{"compound": "Zr4MoC5", "space_group": "R-3m", "system": "W substituting for Zr (site 1 of 2), 1 in 12", "method": "MACE-MPA-0 (machine-learned potential)", "ΔE_sub [eV]": 1.93}